InN (F-43m) was studied in DFT (PBEsol), where its a-axis lattice constant equals 4.989 Å, its ρ_calc equals 6.891 g/cm^3 and its average nearest-neighbor distance ⟨dNN⟩ equals 2.160 Å. When InN (F-43m) is measured, a = 4.98 Å (cubic, 300 K) and the density is 6.97 g/cm³ (cubic, X-ray).
ordered W0.5Mo0.5 (Cmme) was studied in DFT (PBE), where its a-axis lattice constant equals 3.169 Å, its b-axis lattice constant equals 4.489 Å, its unit-cell parameter c equals 8.980 Å, its ρ_calc equals 14.55 g/cm^3, its average nearest-neighbor distance ⟨dNN⟩ equals 2.743 Å and its smallest first-neighbour distance of molybdenum equals 2.738 Å.
Within DFT (PBEsol), Fe2CoPd (Cmmm) (ε_biax = -1% in the (010) plane) is found to have an a-axis lattice constant of 5.472 Å, a b-axis lattice constant of 13.17 Å, a unit-cell parameter c of 2.674 Å, a ρ_calc of 9.546 g/cm^3, an average nearest-neighbor distance ⟨dNN⟩ of 2.432 Å and a smallest first-neighbour distance of iron of 2.254 Å.
Within DFT (PBE), berlinite AlPO4 (pressurized to 10 GPa) is found to have an a-axis lattice constant of 4.652 Å, a unit-cell parameter c of 10.70 Å, a ρ_calc of 3.030 g/cm^3, an average nearest-neighbor distance ⟨dNN⟩ of 1.577 Å, a smallest first-neighbour distance of oxygen of 1.543 Å and a maximum distance from O to its first-shell neighbors of 1.546 Å. Experiment gives AlPO4 (berlinite, P3121) at ambient pressure a = 4.943, c = 10.948 Å (293 K). Experiment gives AlPO4 (hexagonal, P3121) at ambient pressure a density of 2.59 g/cm³ (298 K).